Computed values

Task: estimate the r2SCAN meta-GGA result for Au4P10Sn (R3m).
Answer: permittivity at 633 nm (ε1) 20 and permittivity at 633 nm (ε2) 9.2

Task: estimate the r2SCAN meta-GGA result for LaAu2Sn2 (P21/m).
Answer: permittivity at 633 nm (ε1) 0.63 and permittivity at 633 nm (ε2) 22

Task: estimate the r2SCAN meta-GGA result for CaAu2Sb (Pmmm).
Answer: permittivity at 633 nm (ε1) 1.7 and permittivity at 633 nm (ε2) 17

Q: What does r2SCAN meta-GGA give for Y3Pd2Ag2 (Cmmm)?
A: The permittivity at 633 nm (ε1) is -3.8 and the permittivity at 633 nm (ε2) is 11.

Task: estimate the r2SCAN meta-GGA result for IrTa14W (Cmmm).
Answer: permittivity at 633 nm (ε1) -2.9 and permittivity at 633 nm (ε2) 18

Task: estimate the r2SCAN meta-GGA result for CuPdTe2 (C2/m).
Answer: permittivity at 633 nm (ε1) -8.0 and permittivity at 633 nm (ε2) 14

Q: What does r²SCAN+rVV10 give for BiPtSr (P-6m2)?
A: The permittivity at 633 nm (ε1) is 3.5 and the permittivity at 633 nm (ε2) is 7.2.

Task: estimate the r2SCAN meta-GGA result for FePt3 (Cmmm).
Answer: permittivity at 633 nm (ε1) -15 and permittivity at 633 nm (ε2) 26

Task: estimate the r2SCAN meta-GGA result for Ca3InRh (Fmmm).
Answer: permittivity at 633 nm (ε1) -7.4 and permittivity at 633 nm (ε2) 13

Q: What does r2SCAN meta-GGA give for Ni3Te2 (R32)?
A: The permittivity at 633 nm (ε1) is -6.3 and the permittivity at 633 nm (ε2) is 16.

Task: estimate the r2SCAN meta-GGA result for Ca3RhSr (Pm-3m).
Answer: permittivity at 633 nm (ε1) -4.6 and permittivity at 633 nm (ε2) 9.5

Q: What does r2SCAN meta-GGA give for CTi2Zn (R-3m)?
A: The permittivity at 633 nm (ε1) is 2.4 and the permittivity at 633 nm (ε2) is 15.